formula, case, functional, remark, oxygen-17 quadrupolar coupling C_Q [MHz]
amorphous InGaZnO4, "O atom (bonded to 1 In and 2 Ga; 2.52 Å from the defect) at an O vacancy holding one H (charge -1; as H on metal; the missing O was bonded to 3 In and 1 Ga; nearest metals Ga at 2.0 Å, Ga at 2.2 Å, In at 2.3 Å, In at 2.3 Å and In at 2.9 Å)", HSE06 on r2SCAN geometries, "such values missed their lab check; a learned potential made the glass; metals trap two of the electrons, and in HSE06 such forms are almost never as stable as charge +1; includes a lasting rearrangement of the glass", 6.79